Calculated properties

the decomposition of surface-bound Mo(CH2CHCHCH2)3 to surface-bound Mo(CH2CHCHCH2)2(CH2CHCCH2) and H on Mo(110) with 11.4 coadsorbed O atoms per nm² (supercell area of 1.75 nm²) was studied in optB88-vdW//rev-vdW-DF2 (remark: the same calculation in rev-vdW-DF2 missed its lab check on clean surfaces' barriers; the layer has a lower arrangement that the search missed; the barrier may be far too high, as the path may not begin at the reactant's lowest pose; the layer rearranges into a higher form than its reference, and a lower one may exist), where its activation barrier from the adsorbed reactant equals 1.40 eV.
the reaction Si3H8* → SiH3SiH2* + SiH3* on Si-terminated CoSi2(111) precovered with 3.4 (EtCp) per nm² (supercell area of 1.49 nm²) was studied in rev-vdW-DF2 (remark: this method missed its lab check on clean surfaces' barriers; the layer has a lower arrangement that the search missed; only an estimate, as no saddle converged), where its activation barrier from the adsorbed reactant equals 3.09 eV and its energy of the transition state relative to the gas-phase reactant equals 2.65 eV.
Within RPBE//rev-vdW-DF2, the reaction Ti(N(CH3)2)3(Cp)* → Ti(N(CH3)2)3* + (Cp)* on Si-terminated C54-TiSi2(111) precovered with 7.7 CH3 per nm² (1.82 nm² cell) (remark: the surface itself rearranges; an adsorbed state may be short-lived; only an estimate, as no saddle converged; the reactant is unbound in this method, so this means little) is found to have an activation barrier from the adsorbed reactant of 2.36 eV.
Within RPBE//rev-vdW-DF2, the decomposition of surface-bound CH3CH2I to surface-bound CH2CH2I and H on Ir(111) with 4.8 coadsorbed I atoms per nm² (supercell area of 1.03 nm²) (remark: the layer rearranges into a higher form than its reference, and a lower one may exist; the reactant is unbound in this method, so this means little) is found to have an activation barrier from the adsorbed reactant of 1.36 eV.
Within r2SCAN+rVV10//rev-vdW-DF2, H transfer from adsorbed CH3OH to the surface, leaving adsorbed CH2OH, on Rh(111) already bearing 1.9 MeCp ligands per square nanometer (supercell area of 1.57 nm²) (remark: the same calculation in rev-vdW-DF2 missed its lab check on clean surfaces' barriers; the slab's lower magnetic state isn't used) is found to have an activation barrier from the adsorbed reactant of 0.56 eV and a reverse activation barrier from the separately adsorbed products of 0.82 eV.
Within r2SCAN+rVV10//rev-vdW-DF2, the Al(CH3)2Cl* → Al(CH3)Cl* + CH3* step on a mixed Al/Ni-terminated NiAl(110) slab carrying 3.7 co-adsorbed Cp per nm² (supercell area of 1.64 nm²) (remark: the same calculation in rev-vdW-DF2 missed its lab check on clean surfaces' barriers) is found to have an activation barrier from the adsorbed reactant of 1.09 eV and an energy of the transition state relative to the gas-phase reactant of 0.28 eV.
the cleavage of adsorbed Si2H6 into 2 surface-bound SiH3 fragments on the (0001) surface of ruthenium already carrying 2.5 acetylacetonate groups per square nanometer (1.59 nm² cell, acac: acetylacetonate) was studied in optB88-vdW//rev-vdW-DF2 (remark: the same calculation in rev-vdW-DF2 missed its lab check on clean surfaces' barriers; an adsorbate has partly split; an adsorbed state may be short-lived; it may split as it lands), where its activation barrier from the adsorbed reactant equals 0.49 eV.
Within RPBE//rev-vdW-DF2, the reaction SiH3CH3* → CH3* + SiH3* on Co/Si-terminated CoSi(100) precovered with 1.9 (EtCp) per nm² (supercell area of 1.56 nm²) (remark: it may split as it lands) is found to have an activation barrier from the adsorbed reactant of 0.99 eV.
Within r2SCAN+rVV10//rev-vdW-DF2, the Cl-loss step SiClN(C(CH3)(NCH3))(CH3)* → SiN(C(CH3)(NCH3))(CH3)* + Cl* on the mixed Ni/Si-terminated NiSi(010) slab (axes b < a < c) (remark: the same calculation in rev-vdW-DF2 missed its lab check) is found to have an activation barrier from the adsorbed reactant of 0.52 eV.
the elementary step SiClI3* → SiI3* + Cl* on Si-terminated MoSi2(10-11) (hexagonal phase) was studied in optB88-vdW//rev-vdW-DF2 (remark: the same calculation in rev-vdW-DF2 missed its lab check; the surface itself rearranges), where its activation barrier from the adsorbed reactant equals 0.87 eV and its energy of the transition state relative to the gas-phase reactant equals 0.02 eV.
Mo(CO)2* → Mo(CO)* + CO* on Si-terminated Mo5Si3(110) was studied in r2SCAN+rVV10//rev-vdW-DF2 (remark: the same calculation in rev-vdW-DF2 missed its lab check; only an estimate, as no saddle converged), where its activation barrier from the adsorbed reactant equals 0.66 eV.
the reaction Ta(NH2)I4* → TaI4* + NH2* on N-terminated ε-TaN(10-11) was studied in rev-vdW-DF2 (remark: this method missed its lab check; the barrier may be far too high, as the path may not begin at the reactant's lowest pose; only an estimate, as no saddle converged), where its activation barrier from the adsorbed reactant equals 1.02 eV.
the reaction OH* → H* + O* on Si-terminated HfSi(210) (axes b < c < a) was studied in rev-vdW-DF2 (remark: this method missed its lab check), where its activation barrier from the adsorbed reactant equals 1.13 eV.
Within RPBE//rev-vdW-DF2, the reaction Zr(N(CH3)2)4* → Zr(N(CH3)2)3* + N(CH3)2* on Al-terminated D023-ZrAl3(110) is found to have an activation barrier from the adsorbed reactant of 0.27 eV and an energy of the transition state relative to the gas-phase reactant of 0.10 eV.
the reaction Ru(tmm)* → Ru* + tmm* on Al/Ru-terminated RuAl(110) (tmm: trimethylenemethane) was studied in RPBE//rev-vdW-DF2, where its activation barrier from the adsorbed reactant equals 0.91 eV.
Within optB88-vdW//rev-vdW-DF2, the elementary step CH3N(C)CH2CH(CH3)O* + * → CH3N(C)CH2C(CH3)O* + H* on Ni(111) (remark: the same calculation in rev-vdW-DF2 missed its lab check) is found to have an activation barrier from the adsorbed reactant of 1.14 eV.